Relaxed structures from a DFT study of a neutral Pb atom on Ge's site in H-covered Ge(110)

They can include metastable forms and reference structures, such as a clean host or a free molecule. Learned potentials proposed many of the starting structures, and made any amorphous part.

A slab (Ge107H24Pb), relaxed in r2SCAN+rVV10 with the first 24 atoms held:
132
Lattice="12.0007 0 0 0 11.3144 0 0 0 32.5" pbc="T T F"
H 0 0.889 6
H 4 0.889 6
H 8.001 0.889 6
H 2 3.354 6
H 6 3.354 6
H 10.001 3.354 6
H 0 6.546 6
H 4 6.546 6
H 8.001 6.546 6
H 2 9.011 6
H 6 9.011 6
H 10.001 9.011 6
Ge 0 0 7.257
Ge 4 0 7.257
Ge 8.001 0 7.257
Ge 2 4.243 7.257
Ge 6 4.243 7.257
Ge 10.001 4.243 7.257
Ge 0 5.657 7.257
Ge 4 5.657 7.257
Ge 8.001 5.657 7.257
Ge 2 9.9 7.257
Ge 6 9.9 7.257
Ge 10.001 9.9 7.257
Ge 0 1.416 9.237
Ge 4 1.416 9.237
Ge 8 1.416 9.237
Ge 2 2.828 9.238
Ge 6 2.828 9.238
Ge 10.001 2.827 9.237
Ge 0 7.073 9.237
Ge 4 7.072 9.238
Ge 8 7.073 9.237
Ge 2 8.484 9.237
Ge 6 8.484 9.237
Ge 10.001 8.484 9.237
Ge 0 0 11.229
Ge 4 0 11.23
Ge 8 0 11.229
Ge 2 4.243 11.233
Ge 6 4.243 11.233
Ge 10.001 4.243 11.229
Ge 0 5.658 11.23
Ge 4 5.657 11.233
Ge 8 5.658 11.23
Ge 2.001 9.9 11.229
Ge 6 9.9 11.229
Ge 10.001 9.9 11.229
Ge 0 1.414 13.227
Ge 4 1.413 13.23
Ge 8 1.414 13.227
Ge 2.001 2.828 13.232
Ge 6 2.828 13.232
Ge 10.001 2.829 13.227
Ge 0.001 7.073 13.228
Ge 4 7.071 13.232
Ge 8 7.073 13.228
Ge 2.001 8.487 13.228
Ge 6 8.487 13.228
Ge 10.001 8.487 13.228
Ge 0.001 0.001 15.226
Ge 4 0.001 15.231
Ge 7.999 0.001 15.226
Ge 2.001 4.241 15.233
Ge 5.999 4.241 15.233
Ge 10.001 4.247 15.222
Ge 0.003 5.657 15.225
Ge 4 5.657 15.233
Ge 7.998 5.657 15.225
Ge 2.001 9.899 15.228
Ge 5.999 9.899 15.228
Ge 10.001 9.901 15.227
Ge 4 1.417 17.231
Ge 8.003 1.42 17.222
Ge 11.999 1.42 17.222
Ge 2.002 2.833 17.239
Ge 5.999 2.833 17.238
Ge 10.001 2.835 17.22
Ge 0.003 7.068 17.225
Ge 4 7.066 17.237
Ge 7.997 7.068 17.224
Ge 2.003 8.485 17.226
Ge 5.998 8.485 17.226
Ge 10.001 8.476 17.219
Ge 4 0.007 19.23
Ge 2.001 4.245 19.245
Ge 6 4.245 19.244
Ge 10.001 4.241 19.222
Ge 0 5.657 19.225
Ge 8.001 5.657 19.225
Ge 1.995 9.91 19.215
Ge 6.006 9.91 19.215
Ge 10.001 9.884 19.215
Ge 8.012 11.309 19.208
Ge 11.99 11.309 19.208
Ge 4 5.663 19.252
Ge 4 1.415 21.234
Ge 8.01 1.395 21.204
Ge 11.991 1.394 21.205
Ge 1.985 2.811 21.228
Ge 6.016 2.811 21.228
Ge 10.001 2.82 21.211
Ge 0.006 7.071 21.218
Ge 4 7.119 21.223
Ge 7.995 7.071 21.218
Ge 1.992 8.507 21.211
Ge 6.009 8.507 21.211
Ge 10.001 8.477 21.217
Ge 10.001 4.252 23.178
Ge 8.033 5.639 23.187
Ge 11.968 5.639 23.187
Ge 1.994 9.92 23.195
Ge 6.007 9.92 23.195
Ge 10 9.903 23.19
Ge 4 11.295 23.203
Ge 8.01 11.296 23.189
Ge 11.992 11.296 23.189
Ge 1.843 4.132 23.267
Ge 6.157 4.132 23.267
Pb 4 5.648 23.471
H 8.023 0.885 24.437
H 11.978 0.884 24.437
H 10 3.364 24.437
H 8.029 6.524 24.448
H 11.972 6.524 24.449
H 1.99 9.01 24.438
H 6.011 9.01 24.438
H 10.001 9.006 24.443
H 4 0.878 24.457
H 1.678 3.177 24.465
H 6.322 3.177 24.465
H 4 6.695 24.912

A slab (Ge107H24Pb), relaxed in r2SCAN+rVV10 with the first 24 atoms held:
132
Lattice="12.0007 0 0 0 11.3144 0 0 0 32.5" pbc="T T F"
H 0 0.889 6
H 4 0.889 6
H 8.001 0.889 6
H 2 3.354 6
H 6 3.354 6
H 10.001 3.354 6
H 0 6.546 6
H 4 6.546 6
H 8.001 6.546 6
H 2 9.011 6
H 6 9.011 6
H 10.001 9.011 6
Ge 0 0 7.257
Ge 4 0 7.257
Ge 8.001 0 7.257
Ge 2 4.243 7.257
Ge 6 4.243 7.257
Ge 10.001 4.243 7.257
Ge 0 5.657 7.257
Ge 4 5.657 7.257
Ge 8.001 5.657 7.257
Ge 2 9.9 7.257
Ge 6 9.9 7.257
Ge 10.001 9.9 7.257
Ge 0 1.415 9.237
Ge 4 1.415 9.237
Ge 8 1.416 9.236
Ge 2 2.826 9.236
Ge 6 2.827 9.236
Ge 10.001 2.827 9.236
Ge 0.001 7.073 9.237
Ge 4.001 7.073 9.235
Ge 8 7.072 9.238
Ge 2.001 8.485 9.238
Ge 6.001 8.485 9.238
Ge 10.001 8.484 9.237
Ge 0 -0.001 11.23
Ge 4 0.001 11.231
Ge 8.001 -0.001 11.229
Ge 2.001 4.24 11.229
Ge 6 4.241 11.23
Ge 10.001 4.242 11.23
Ge 0.002 5.654 11.229
Ge 4 5.657 11.225
Ge 7.999 5.655 11.23
Ge 2.001 9.901 11.233
Ge 6.001 9.9 11.232
Ge 10.001 9.898 11.23
Ge 0 1.412 13.228
Ge 4.001 1.413 13.231
Ge 8.001 1.412 13.227
Ge 2 2.828 13.229
Ge 6.001 2.829 13.23
Ge 10.001 2.828 13.228
Ge 0.004 7.07 13.226
Ge 4 7.07 13.221
Ge 7.996 7.07 13.227
Ge 2.002 8.487 13.232
Ge 5.999 8.487 13.231
Ge 10.001 8.477 13.224
Ge 4.001 -0.001 15.232
Ge 2.001 4.241 15.229
Ge 5.999 4.241 15.231
Ge 10 4.253 15.219
Ge 0.004 5.66 15.227
Ge 4 5.661 15.22
Ge 7.996 5.661 15.228
Ge 2.001 9.898 15.237
Ge 6 9.897 15.237
Ge 10.001 9.888 15.222
Ge 8.007 11.306 15.221
Ge 11.994 11.306 15.222
Ge 4 1.411 17.232
Ge 8.02 1.413 17.211
Ge 11.98 1.413 17.211
Ge 1.984 2.809 17.219
Ge 6.016 2.809 17.219
Ge 10.001 2.851 17.219
Ge 0 7.075 17.228
Ge 4 7.066 17.223
Ge 7.999 7.075 17.229
Ge 2 8.486 17.242
Ge 5.999 8.487 17.243
Ge 10 8.487 17.23
Ge 4 0.002 19.236
Ge 8.015 0.015 19.216
Ge 11.985 0.015 19.215
Ge 1.982 4.219 19.212
Ge 6.018 4.218 19.213
Ge 10 4.267 19.222
Ge 4 5.578 19.157
Ge 0.007 5.675 19.235
Ge 7.992 5.675 19.235
Ge 1.984 9.921 19.231
Ge 6.016 9.922 19.232
Ge 10 9.894 19.235
Ge 4 1.42 21.225
Ge 8.013 1.426 21.215
Ge 11.988 1.427 21.214
Ge 1.995 2.826 21.222
Ge 6.005 2.825 21.224
Ge 10.001 2.856 21.214
Ge 8.015 7.084 21.243
Ge 11.986 7.083 21.243
Ge 10 8.486 21.242
Ge 1.877 8.598 21.274
Ge 6.123 8.599 21.274
Pb 4 7.024 21.392
Ge 3.999 0.017 23.216
Ge 8.04 0.058 23.23
Ge 11.961 0.059 23.23
Ge 10.001 4.273 23.198
Ge 0.011 5.642 23.211
Ge 7.99 5.642 23.21
Ge 10.001 9.936 23.205
Ge 1.939 4.149 23.272
Ge 6.063 4.149 23.272
Ge 1.957 10.003 23.251
Ge 6.043 10.004 23.252
Ge 4 5.405 23.514
H 3.999 0.943 24.449
H 1.739 3.168 24.445
H 6.265 3.168 24.445
H 10.002 3.363 24.441
H 8.118 0.99 24.453
H 11.883 0.993 24.452
H 0.012 6.53 24.47
H 7.99 6.53 24.47
H 1.961 9.077 24.483
H 6.039 9.079 24.485
H 10.001 9.05 24.467
H 4 6.221 24.82

A slab (Ge107H24Pb), relaxed in r2SCAN+rVV10 with the first 24 atoms held:
132
Lattice="12.0007 0 0 0 11.3144 0 0 0 32.5" pbc="T T F"
H 0 0.889 6
H 4 0.889 6
H 8.001 0.889 6
H 2 3.354 6
H 6 3.354 6
H 10.001 3.354 6
H 0 6.546 6
H 4 6.546 6
H 8.001 6.546 6
H 2 9.011 6
H 6 9.011 6
H 10.001 9.011 6
Ge 0 0 7.257
Ge 4 0 7.257
Ge 8.001 0 7.257
Ge 2 4.243 7.257
Ge 6 4.243 7.257
Ge 10.001 4.243 7.257
Ge 0 5.657 7.257
Ge 4 5.657 7.257
Ge 8.001 5.657 7.257
Ge 2 9.9 7.257
Ge 6 9.9 7.257
Ge 10.001 9.9 7.257
Ge -0.001 1.414 9.238
Ge 4 1.413 9.239
Ge 8.001 1.415 9.238
Ge 2 2.825 9.237
Ge 6 2.825 9.237
Ge 10.001 2.827 9.237
Ge 0.002 7.074 9.237
Ge 4 7.075 9.23
Ge 7.999 7.074 9.237
Ge 2 8.487 9.238
Ge 6.001 8.486 9.238
Ge 10.001 8.485 9.238
Ge -0.001 0 11.233
Ge 4.001 0 11.235
Ge 8.002 0 11.232
Ge 2.001 4.24 11.23
Ge 5.999 4.24 11.231
Ge 10.001 4.25 11.226
Ge 0.004 5.656 11.228
Ge 4 5.656 11.214
Ge 7.997 5.656 11.228
Ge 1.999 9.9 11.235
Ge 6.002 9.899 11.234
Ge 10.001 9.897 11.233
Ge 4.001 1.415 13.234
Ge 8.008 1.422 13.225
Ge 11.993 1.422 13.226
Ge 2 2.83 13.235
Ge 6.001 2.831 13.235
Ge 10.001 2.842 13.224
Ge 0.004 7.063 13.23
Ge 4 7.066 13.207
Ge 7.997 7.063 13.231
Ge 2 8.484 13.234
Ge 6 8.484 13.233
Ge 10.001 8.469 13.223
Ge 4 0.002 15.235
Ge 1.998 4.239 15.241
Ge 6.002 4.239 15.242
Ge 10 4.236 15.239
Ge 4 5.658 15.202
Ge 8.001 5.654 15.236
Ge 11.999 5.653 15.235
Ge 1.983 9.922 15.22
Ge 6.018 9.921 15.22
Ge 10.001 9.873 15.223
Ge 8.024 11.311 15.213
Ge 11.977 11.311 15.213
Ge 4 7.169 17.113
Ge 4 1.406 17.243
Ge 8.018 1.38 17.227
Ge 11.983 1.38 17.227
Ge 1.975 2.79 17.222
Ge 6.025 2.79 17.222
Ge 10 2.823 17.243
Ge 0.005 7.064 17.238
Ge 7.995 7.064 17.239
Ge 1.979 8.52 17.219
Ge 6.021 8.52 17.22
Ge 10 8.475 17.239
Ge 1.867 4.131 19.248
Ge 6.133 4.131 19.249
Ge 10 4.245 19.242
Ge 8.02 5.655 19.246
Ge 11.981 5.655 19.246
Ge 10 9.882 19.246
Ge 4 11.31 19.246
Pb 4 5.671 19.286
Ge 2.004 9.89 19.256
Ge 5.996 9.89 19.257
Ge 8.003 11.301 19.25
Ge 11.998 11.302 19.25
Ge 4 1.41 21.24
Ge 10.001 2.825 21.238
Ge 10 8.47 21.246
Ge 8.025 1.379 21.268
Ge 11.976 1.379 21.268
Ge 1.97 2.784 21.266
Ge 6.03 2.784 21.266
Ge 0.008 7.065 21.251
Ge 7.992 7.065 21.25
Ge 1.977 8.528 21.299
Ge 6.022 8.529 21.299
Ge 4 7.18 21.458
Ge 4 0.007 23.233
Ge 1.996 4.242 23.223
Ge 6.006 4.242 23.223
Ge 10.001 4.249 23.215
Ge 0 5.631 23.221
Ge 8.001 5.632 23.221
Ge 10 9.868 23.244
Ge 4 5.625 23.328
Ge 1.977 9.964 23.263
Ge 6.023 9.964 23.263
Ge 8.042 11.302 23.264
Ge 11.958 11.303 23.265
H 4 0.933 24.466
H 8.093 0.913 24.495
H 11.907 0.914 24.495
H 1.972 3.338 24.472
H 6.03 3.338 24.472
H 10.001 3.352 24.467
H 0.001 6.528 24.474
H 8.001 6.528 24.474
H 2 9.046 24.501
H 6 9.047 24.502
H 10 8.951 24.482
H 4.001 6.377 24.674

A slab (Ge107H24Pb), relaxed in r2SCAN+rVV10 with the first 24 atoms held:
132
Lattice="12.0007 0 0 0 11.3144 0 0 0 32.5" pbc="T T F"
H 0 0.889 6
H 4 0.889 6
H 8.001 0.889 6
H 2 3.354 6
H 6 3.354 6
H 10.001 3.354 6
H 0 6.546 6
H 4 6.546 6
H 8.001 6.546 6
H 2 9.011 6
H 6 9.011 6
H 10.001 9.011 6
Ge 0 0 7.257
Ge 4 0 7.257
Ge 8.001 0 7.257
Ge 2 4.243 7.257
Ge 6 4.243 7.257
Ge 10.001 4.243 7.257
Ge 0 5.657 7.257
Ge 4 5.657 7.257
Ge 8.001 5.657 7.257
Ge 2 9.9 7.257
Ge 6 9.9 7.257
Ge 10.001 9.9 7.257
Ge -0.001 1.414 9.239
Ge 4 1.415 9.24
Ge 8.001 1.415 9.239
Ge 1.999 2.827 9.239
Ge 6.001 2.828 9.239
Ge 10.001 2.829 9.24
Ge 0.004 7.073 9.236
Ge 4 7.077 9.225
Ge 7.998 7.073 9.236
Ge 2.001 8.488 9.239
Ge 6.001 8.487 9.238
Ge 10.001 8.478 9.234
Ge 2 4.243 11.234
Ge 6.001 4.243 11.234
Ge 10.001 4.258 11.226
Ge 0.003 5.663 11.232
Ge 4 5.66 11.207
Ge 7.997 5.663 11.233
Ge 1.999 9.899 11.238
Ge 6.002 9.899 11.237
Ge 10.001 9.887 11.228
Ge 4.001 11.313 11.236
Ge 8.009 11.306 11.228
Ge 11.992 11.306 11.228
Ge 4.001 1.412 13.236
Ge 8.025 1.417 13.215
Ge 11.976 1.417 13.215
Ge 1.982 2.806 13.22
Ge 6.019 2.806 13.22
Ge 10.001 2.856 13.226
Ge 4 7.069 13.198
Ge 8.002 7.073 13.237
Ge 11.999 7.073 13.237
Ge 1.997 8.488 13.242
Ge 6.003 8.488 13.241
Ge 10.001 8.491 13.24
Ge 4 5.555 15.103
Ge 4.001 0.007 15.245
Ge 8.019 0.032 15.228
Ge 11.982 0.033 15.228
Ge 1.977 4.208 15.218
Ge 6.023 4.208 15.219
Ge 10 4.251 15.245
Ge 0.004 5.665 15.241
Ge 7.996 5.665 15.242
Ge 1.974 9.939 15.222
Ge 6.027 9.939 15.221
Ge 10.001 9.904 15.245
Ge 4 1.417 17.25
Ge 11.979 7.076 17.25
Ge 8.003 1.421 17.255
Ge 11.998 1.421 17.255
Ge 2.002 2.833 17.253
Ge 5.998 2.834 17.254
Ge 10 2.841 17.253
Pb 4 7.068 17.263
Ge 8.022 7.076 17.25
Ge 10 8.488 17.251
Ge 1.863 8.602 17.251
Ge 6.136 8.603 17.251
Ge 4 0.01 19.254
Ge 8.019 0.034 19.282
Ge 11.982 0.034 19.282
Ge 1.978 4.205 19.289
Ge 6.022 4.206 19.29
Ge 10 4.25 19.26
Ge 0.005 5.663 19.256
Ge 7.995 5.663 19.256
Ge 1.975 9.939 19.279
Ge 6.025 9.94 19.28
Ge 10 9.905 19.254
Ge 4 5.555 19.424
Ge 10.001 8.486 21.248
Ge 4 1.414 21.26
Ge 8.028 1.417 21.294
Ge 11.973 1.417 21.294
Ge 1.98 2.805 21.285
Ge 6.02 2.805 21.285
Ge 10 2.86 21.281
Ge 0 7.074 21.252
Ge 4 7.068 21.332
Ge 8 7.075 21.252
Ge 1.999 8.486 21.253
Ge 6.001 8.486 21.254
Ge 1.997 4.257 23.246
Ge 6.005 4.257 23.247
Ge 10.001 4.292 23.25
Ge 0.009 5.66 23.236
Ge 7.993 5.66 23.236
Ge 1.997 9.912 23.23
Ge 6.003 9.912 23.23
Ge 10.001 9.883 23.244
Ge 4 11.293 23.229
Ge 8.014 11.28 23.25
Ge 4.001 5.641 23.306
Ge 11.987 11.281 23.25
H 4 0.877 24.481
H 8.015 0.854 24.509
H 11.987 0.855 24.509
H 1.969 3.362 24.502
H 6.033 3.363 24.502
H 10.001 3.389 24.499
H 0.022 6.571 24.479
H 7.98 6.571 24.479
H 2.004 9.007 24.478
H 5.996 9.008 24.479
H 10 8.967 24.482
H 4.001 6.478 24.599

A slab (Ge107H24Pb), relaxed in r2SCAN+rVV10 with the first 24 atoms held:
132
Lattice="12.0007 0 0 0 11.3144 0 0 0 32.5" pbc="T T F"
H 0 0.889 6
H 4 0.889 6
H 8.001 0.889 6
H 2 3.354 6
H 6 3.354 6
H 10.001 3.354 6
H 0 6.546 6
H 4 6.546 6
H 8.001 6.546 6
H 2 9.011 6
H 6 9.011 6
H 10.001 9.011 6
Ge 0 0 7.257
Ge 4 0 7.257
Ge 8.001 0 7.257
Ge 2 4.243 7.257
Ge 6 4.243 7.257
Ge 10.001 4.243 7.257
Ge 0 5.657 7.257
Ge 4 5.657 7.257
Ge 8.001 5.657 7.257
Ge 2 9.9 7.257
Ge 6 9.9 7.257
Ge 10.001 9.9 7.257
Ge 4 1.414 9.241
Ge 8.02 1.42 9.228
Ge 11.981 1.419 9.229
Ge 1.983 2.808 9.227
Ge 6.017 2.808 9.228
Ge 10.001 2.847 9.241
Ge 4 7.076 9.219
Ge 8.003 7.074 9.242
Ge 11.999 7.074 9.242
Ge 1.996 8.489 9.247
Ge 6.005 8.488 9.246
Ge 10.001 8.491 9.245
Ge 4 5.559 11.114
Ge 4.001 0.007 11.244
Ge 8.02 0.03 11.231
Ge 11.982 0.03 11.232
Ge 1.979 4.21 11.22
Ge 6.022 4.211 11.221
Ge 10.001 4.254 11.247
Ge 0.005 5.666 11.243
Ge 7.996 5.667 11.243
Ge 1.974 9.938 11.224
Ge 6.027 9.938 11.223
Ge 10.001 9.902 11.248
Ge 4.001 1.416 13.249
Ge 8.004 1.422 13.254
Ge 11.997 1.422 13.254
Ge 2.001 2.833 13.252
Ge 5.999 2.833 13.252
Ge 10.001 2.843 13.253
Pb 4 7.071 13.269
Ge 8.022 7.076 13.253
Ge 11.979 7.076 13.252
Ge 10.001 8.488 13.253
Ge 1.863 8.602 13.254
Ge 6.137 8.602 13.253
Ge 4 0.008 15.256
Ge 8.02 0.034 15.28
Ge 11.981 0.034 15.28
Ge 1.977 4.206 15.288
Ge 6.023 4.206 15.288
Ge 10 4.252 15.261
Ge 0.004 5.664 15.261
Ge 7.996 5.665 15.262
Ge 1.973 9.941 15.283
Ge 6.027 9.94 15.282
Ge 10.001 9.905 15.259
Ge 4 5.551 15.42
Ge 4 1.412 17.266
Ge 8.025 1.417 17.294
Ge 11.976 1.417 17.294
Ge 1.982 2.806 17.287
Ge 6.018 2.806 17.288
Ge 10 2.857 17.281
Ge 4 7.069 17.322
Ge 8.001 7.074 17.266
Ge 11.999 7.073 17.266
Ge 1.998 8.488 17.262
Ge 6.002 8.488 17.262
Ge 10 8.491 17.263
Ge 2 4.244 19.273
Ge 6 4.244 19.274
Ge 10 4.26 19.279
Ge 0.004 5.667 19.272
Ge 4 5.664 19.317
Ge 7.996 5.667 19.272
Ge 2 9.895 19.269
Ge 6 9.895 19.269
Ge 10 9.883 19.279
Ge 4 11.312 19.265
Ge 8.008 11.304 19.28
Ge 11.993 11.304 19.28
Ge 4 1.415 21.26
Ge 8.003 1.414 21.269
Ge 11.999 1.414 21.269
Ge 1.999 2.828 21.267
Ge 6.002 2.828 21.268
Ge 10.001 2.831 21.265
Ge 0.005 7.072 21.274
Ge 4 7.073 21.31
Ge 7.996 7.072 21.274
Ge 2.001 8.489 21.274
Ge 5.999 8.489 21.274
Ge 10.001 8.476 21.276
Ge 2 4.25 23.247
Ge 6.002 4.25 23.247
Ge 10.001 4.257 23.241
Ge 0.003 5.637 23.243
Ge 7.999 5.637 23.243
Ge 1.999 9.924 23.243
Ge 6.001 9.924 23.243
Ge 10.001 9.915 23.243
Ge 4 11.306 23.238
Ge 8.004 11.303 23.244
Ge 11.997 11.303 23.245
Ge 4.001 5.634 23.275
H 4 0.893 24.488
H 8.007 0.884 24.499
H 11.993 0.884 24.499
H 1.991 3.348 24.497
H 6.012 3.348 24.497
H 10.001 3.359 24.494
H 0.002 6.534 24.496
H 4.001 6.506 24.545
H 8 6.534 24.496
H 2.002 9.027 24.496
H 5.998 9.028 24.497
H 10 9.021 24.499
